DFT results

According to DFT (PBEsol), Sc_Hf in tetragonal CHf in I4/mmm, No. 139 (6.25% Sc-doped, under +0.5% (001) epitaxial strain) has a density of states within about 0.4 eV of the Fermi level of 0.153 states/eV per atom. According to DFT (PBE), orthorhombic CrMnO₄ in Cmmm, No. 65 has a density of states within about 0.4 eV of the Fermi level of 0.352 states/eV per atom, a spin polarisation near the Fermi level of -70.75 % and a largest spin moment on one atom of 2.487 μB.